DFT results

| crystal | space group | case | theory | remark | enthalpy relative to the P42/mnm phase [meV per atom] |
|---|---|---|---|---|---|
| CSe2 | Pbcn | external pressure of 4 GPa | HSE06 | doubtful: it includes the strain energy of another functional's geometry | -18.61 |
| CS2 | Cmce | external pressure of 1.5 GPa | r2SCAN+D3(BJ) | - | -21.32 |